PBEsol predicts that an atomically thin sheet of Ga₆Se₃Te₂S has a mean distance to the nearest neighbour of 2.454 Å, a height between the outermost atoms of 4.994 Å, a lattice constant a of 6.620 Å, a mean distance from S to its 3 nearest neighbours of 2.344 Å and a mean distance from Te to its 3 nearest neighbours of 2.639 Å.
LDA predicts that LaSbTe(1 0 0) surface (space group P4/nmm) (8.8 Å thick film) has a computed band gap of 0.2 eV.
r2SCAN predicts that CdPbCs₂Cl₆ (space group P4/mmm) has a density of 4.033 g/cm³, a mean distance to the nearest neighbour of 2.887 Å, a lattice constant a of 5.516 Å, a lattice constant c of 10.80 Å and a mean distance from Cl to its 2 nearest neighbours of 2.739 Å.
PBE gives KRbAl2Ge2O8 (space group P3) (remark: doubtful: the cell and its end members may not have kept one structure) an energy of mixing from RbAlGeO4 and KAlGeO4 in the P63 structure of 1.078 meV/atom.
LDA gives Sn₂CGe(112̄0) surface (space group R3m) (3.9 Å thick film) an ionization energy of 4.7 eV.
PBEsol gives a neutral H interstitial in rutile GeO2 (space group P42/mnm) (24-atom cell) a largest shift of a host atom of 0.260 Å.
rigid-ion Morse (force field) gives ordered Mg₀.₂₅Zn₀.₇₅O(112̄0) surface (space group P3m1) (8.2 Å thick film) a surface energy of 1.3 J/m².
PBEsol gives the Cd_In defect (site 1 of 5) in AlIn₅Sb₆ (space group Cm) (20% Cd-doped) a computed gap between filled and empty levels of 0.000 eV.
PBE gives the (11-20) surface of CdZn (space group P-6m2) (7.3 Å film) a density of states within about 0.2 eV of the Fermi level of 0.450 states/eV per atom.
PBEsol predicts that the (001) surface of SrF2 (space group Pnma) (11.1 Å film) has an ionization energy of 7.3 eV. Measurements on SrF2 (Fm-3m) find an ionisation energy of 10.96 eV (printed as work function, Fermi energy plus half the gap).
PBE gives Ga₂InAs₂Sb(112̄0) surface (space group P3m1) (4.3 Å thick film) a surface energy of 0.3 J/m².
PET-OMat-S (machine-learned potential) predicts that a neutral Ti vacancy in HfTi2N3 (space group P-3m1) (24-atom cell, from the pure elements) has a formation energy of 3.0 eV.
r2SCAN gives the neutral V_Se defect (site 2 of 2) in ordered CdS₀.₆Se₀.₄ (space group Cm) (30-site supercell, all Δμ = 0 relative to the elemental phases) a formation energy of 3.0 eV.
revPBE gives Pb₂SnLa (space group P4/mmm) a computed band gap of 0.0 eV.
r2SCAN gives a (111) film of In (about 8 Å thick, with Ti for the outermost In) a spin polarisation near the Fermi level of 49.62 % and a largest spin moment on one atom of 1.710 μB.
PBEsol predicts that CoLiAs(0 0 1) surface (space group P4/nmm) (18.2 Å thick film) has a surface energy of 0.4 J/m².
PBE predicts that the neutral V_Zr defect in ZrHfCN (space group P4/mmm) (supercell size: 32 atoms) has a density of states within about 0.4 eV of the Fermi level of 0.190 states/eV per atom.
LDA gives ordered NbAs₀.₅P₀.₅ (space group Imm2) a formation energy of -0.9 eV per atom.
LDA gives Al₃Cu(1 1 1) surface (space group Pm3̄m) (9.0 Å thick film) (remark: doubtful: it includes the strain energy of another functional's geometry) a surface energy of 0.9 J/m².
PET-OMAD-S (machine-learned potential) gives CsCl-type RbBr(1 1 0) surface (8.6 Å thick film) a surface energy of 0.2 J/m².
BLYP gives the neutral Mo_Re defect in MoRe₂O₉ (space group Cmmm) (supercell size: 24 atoms) a density of states within about 0.4 eV of the Fermi level of 0.214 states/eV per atom.
PBEsol predicts that AlCo(101̄0) surface (space group R3̄m) (6.2 Å thick film) has a surface energy of 1.7 J/m².
r2SCAN gives ordered Al₀.₇₅Ga₀.₂₅As₀.₅Sb₀.₅ (space group P3m1) a formation energy of -0.4 eV per atom.
vdW-DF predicts that PdPtFe₂(1 1 0) surface (space group Pmmm) (8.7 Å thick film) has a computed band gap of 0.0 eV.
LDA predicts that Mo₂NbTi(0 1 0) surface (space group Imm2) (8.8 Å thick film) has a work function of 4.3 eV.
rev-vdW-DF2 predicts that the neutral V_S defect (site 3 of 3) in a sheet of ordered Sn₀.₇₅Si₀.₂₅S₂ (24-site supercell, all Δμ = 0 relative to the elemental phases) (remark: doubtful: it includes the strain energy of another functional's geometry) has a formation energy of 1.5 eV.
PBEsol predicts that In₃PSb₂(0 1 0) surface (space group Imm2) (6.7 Å thick film) has a surface energy of 0.5 J/m².
PBEsol gives the P_Sn defect in shandite-type SnInCo₃S₂ (1 in every 4 substituted) a substitution energy of 0.8 eV.
r2SCAN+rVV10 predicts that PtHfSSe₃ (space group P3m1) has a density of states within about 0.4 eV of the Fermi level of 0.098 states/eV per atom.
PBEsol gives BaSrCl4 (space group P4/mmm) a lattice constant a of 4.992 Å, a lattice constant c of 7.107 Å, a density of 3.438 g/cm³, a mean distance to the nearest neighbour of 3.035 Å and a shortest distance between two atoms of 3.020 Å.
PBE+D3 predicts that Al₄GaInN₆ (space group Cm) has a volume of 12 Å³ per atom.
PET-OMat-S (machine-learned potential) gives the (110) surface of rock-salt InN (space group Fm-3m) (9.8 Å film) a surface energy of 1.4 J/m².